First-principles data

* MgAl2O4 glass, reaction Al-O + H2O → Al-OH + H-O of one molecule with one Al-O bond, at one 1.75 Å bond picked for a low product, with the attacked Al bonded to 4 O, and the leaving O to 2 Al and 1 Mg at angles of 96° and 132° to the bond, in the product: r2SCAN+rVV10 (remark: a learned potential made the glass; other bonds change too; the molecule falls apart with no barrier; the attacked bond doesn't fully break) distance between the attacked Al and the leaving O 1.75 Å, distance of the molecule's oxygen atom from the attacked aluminum atom 2.17 Å, r(O_mol···H_transferred) 2.90 Å, distance between the leaving O and the transferred H 0.99 Å
* wurtzite GaN in P63mc, Pb on Ga's site, in its lowest form at each charge: HSE (remark: not checked against measurements) E_f(strained) − E_f(unstrained) for q = -1 at EF = E_VBM, hydrostatic ΔV/V0 = -1.5% 311 meV, E_f(strained) − E_f(unstrained) for q = -1 at EF = E_VBM, hydrostatic ΔV/V0 = +1.5% -310 meV, strain-induced shift in formation energy under -2% in-plane biaxial strain on (001), q = -1, EF = E_VBM 462 meV, strain-induced shift in formation energy under +2% in-plane biaxial strain on (001), q = -1, EF = E_VBM -706 meV, ΔEf (q = -1, EF = E_VBM) at -1% strain under uniaxial stress along [100] 47 meV, ΔEf (q = -1, EF = E_VBM) at +1% strain under uniaxial stress along [100] -132 meV
* anatase titanium(IV) oxide, Nb dopant on a Ti site (Nb_Ti), atoms exchanged with reservoirs of the pure elements: r2SCAN with HSE06 band edges (remark: not checked against measurements) defect formation energy at mid-gap -0.21 eV, favoured charge state with the Fermi energy at the middle of the band gap 1 e
* decomposition of chemisorbed or physisorbed AlClI2 to surface-bound AlI2 and Cl on Al/Sc-terminated Al3Sc(111): r2SCAN+rVV10//rev-vdW-DF2 (remark: this method puts whole depositions too far uphill) reaction energy at infinite separation of the adsorbed species 0.01 eV